Within transition-state theory on ωB97M-V//r2SCAN+rVV10, bis(cyclopentadienyl)dimethylhafnium adsorbed on a full inhibitor layer of acetic acid (bound by AcOH + OH* → C2H3O2* + H2O; 3.4 per nm²) on amorphous SiO2 surface with an OH density of 4.1 nm⁻² (1.45 nm² of surface per supercell) (remark: not checked against measurements; one patch of a glass that a learned potential made; the slab has a lower form; with estimated vibrations) is found to have a Arrhenius activation energy of molecular desorption (250 °C) of 0.78 eV, a log10 of the rate constant of molecular desorption in s⁻¹ (150 °C) of 8.4, a log10 of the rate constant of molecular desorption in s⁻¹ (250 °C) of 10.2 and a log10 of the rate constant of molecular desorption in s⁻¹ (350 °C) of 11.4.
Within ωB97M-V//PBE0-D3(BJ), the gas-phase reaction V(NEt2)4 + NH3 → V(NH2)(NEt2)3 + HNEt2 (remark: not checked against measurements; the barrier from the reactants' complex may be much higher) is found to have an activation enthalpy at 298 K (one step, from separated reactants) of 75.9 kJ/mol, a Gibbs energy of activation at 298 K and 1 bar (one step, from separated reactants) of 130 kJ/mol, a Gibbs energy of activation at 500 K and 1 bar (one step, from separated reactants) of 165 kJ/mol and a Gibbs energy of activation at 700 K and 1 bar (one step, from separated reactants) of 198 kJ/mol.
Within ωB97M-V without VV10//ωB97X-D3(BJ), gaseous SnMe(vinyl) (name: methyl(vinyl)tin) is found to have a dipole moment of 0.33 D.
The etch step H(g) → H (on the site's neighbour Si), with the surface's Ge-Si parted (the first reaction of H• near the Si-Si back bond of (*GeF)(*Si)2SiF) on (2×1) Si0.5Ge0.5(100) with one fluorine atom chemisorbed on each atom of the surface dimers (at a site with one Si that starts bonded to Si at 2.35, Ge at 2.40, Ge at 2.40 and Ge at 2.40 Å, 1.22 nm² cell) was studied in HSE06-D3(BJ)//r2SCAN+rVV10 with a ωB97M-V cluster correction (remark: not checked against measurements; one random arrangement of the alloy), where its reaction energy (from the separated reactants to the product) equals -1.18 eV.
A C atom (bonded to 2 H and 2 C; C-C 1.50 to 1.52 Å) of gaseous (1,5-cyclooctadiene)(ethylcyclopentadienyl)iridium (Ir(EtCp)(cod)) (isolated molecular species) was studied in PBEsol ΔSCF on r2SCAN+rVV10 geometries (remark: its lab check passed, but lacked some of these elements), where its core-level C 1s binding energy (from the vacuum level, calibrated to one measured line) equals 290.67 eV and its core-level C 1s binding-energy shift (relative to C bonded to 4 H in gaseous CH4) equals -0.17 eV.
Within r2SCAN+rVV10, NH3 on bare La2O3(0001) in its hexagonal polymorph (coverage 0.83 × 10¹⁴ cm⁻², molecular state) is found to have a shortest bond from adsorbate N to surface La of 2.71 Å and a largest change in N-H bond length on adsorption of 0.000 Å.
the reaction MoF5(OH)(g) + e⁻ → MoF4(OH)⁺(g) + F⁻(g) + e⁻ was studied in ωB97M-V//ωB97X-D3(BJ) (remark: not checked against measurements; a structure keeps a stray imaginary mode), where its thermochemical threshold energy at 0 K equals 9.66 eV.
the reaction HI* + O* → OH* + I* on Si-terminated TaSi2(10-12) was studied in harmonic transition-state theory on rev-vdW-DF2 (remark: this method missed its lab check on barriers; the surface itself rearranges), where its log10 of the forward rate constant in s⁻¹ (200 °C, per site at unit coverages) equals 11.9, its log10 of the forward rate constant in s⁻¹ (300 °C, per site at unit coverages) equals 12.0, its log10 of the forward rate constant in s⁻¹ (400 °C, per site at unit coverages) equals 12.0 and its log10 of the backward rate constant in s⁻¹ (300 °C, per site at unit coverages) equals 5.8.
Selenium on a nitrogen site at an I2-type (0001) stacking fault in InN (P63mc) (defect charge of +1) was studied in HSE06 on r2SCAN geometries (remark: not checked against measurements), where its segregation energy (on the site nearest the fault plane, negative if bound, from the side of the polar fault on which the guest's energy is lower) equals -0.058 eV and its segregation energy (on the lowest site near the fault, negative if bound, from the side of the polar fault on which the guest's energy is lower) equals -0.054 eV.
Within r2SCAN+rVV10, HfO2 (Pca2₁) ((001)-oriented film, ε = +1% (biaxial), monodomain, x1 along the long cell axis, x3 along P referenced to fluorite) (remark: not checked against measurements) is found to have a piezoelectric constant d33,f of a clamped film (along its normal) of -4.34 pm/V.
the gas-phase dissociative electron attachment e⁻ + InMe2(SiMe3) → InMe2⁻ + SiMe3 was studied in ωB97M-V//ωB97X-D3(BJ) (remark: not checked against measurements), where its thermochemical threshold energy at 0 K equals 1.48 eV.
Within PBEsol on r2SCAN geometries, glide on (111) with slip vector 1/2[1-10] in Pt (Fm-3m) (remark: not checked against measurements) is found to have a unstable stacking fault energy (also relaxed sideways) of 326 mJ/m².
An O atom (bonded to 1 In and 2 Ga; 2.79 Å from the defect) at an O vacancy holding one H (charge +1; as H on metal; the missing O was bonded to 2 In, 1 Ga and 1 Zn; nearest metals In at 2.0 Å, In at 2.2 Å, Ga at 2.3 Å, Zn at 2.9 Å and Ga at 3.3 Å) in a-InGaZnO (In:Ga:Zn = 3:1:2) was studied in r2SCAN (remark: not checked against measurements; a learned potential made the glass; without the cell's charged background, about 0.2 eV higher per unit of positive charge; with the core hole its sign may differ), where its initial-state O 1s binding-energy shift (relative to its element's mean in the defect-free film) equals 0.20 eV and its initial-state O 1s binding-energy shift (relative to the same atom without the defect) equals 0.13 eV.
polar orthorhombic (Pca21) Hf0.5Zr0.5O2 with Ge on 6.25% of the cation sites ((111) film at +2% biaxial strain, one quasi-random Hf15Zr15Ge2O64 cell, uniform polarization reversal with the polar and spacer layers swapping roles) was studied in PBEsol (remark: not checked against measurements), where its energy of the reversed state relative to the start, with the dopants left in place equals 0.5 meV per formula unit and its spontaneous polarization (half the charge switched along c) equals 38.3 μC/cm².
Within a collision-limit estimate on PBE0-D3(BJ), the gas-phase reaction [WH5]2 → 2 WH5 (remark: not checked against measurements) is found to have a log10 of an upper bound on the high-pressure rate constant in s⁻¹ (200 °C) of -21.8, a log10 of an upper bound on the high-pressure rate constant in s⁻¹ (300 °C) of -14.7 and a log10 of an upper bound on the high-pressure rate constant in s⁻¹ (400 °C) of -9.6.
Within PBEsol (partly with r2SCAN force constants) + T-matrix and Boltzmann transport, Pd on Al's site in alpha-Al2O3 (R-3c) (charge +1, no free-carrier scattering, 1e20 defects/cm³, averaged over directions) (remark: the same calculation in r2SCAN missed its lab check on dopants that give free carriers; the defect's scattering is probably a little low) is found to have a reduction of the lattice thermal conductivity at 300 K of 21 % and an added thermal resistivity at 300 K of 7.1 m K/kW.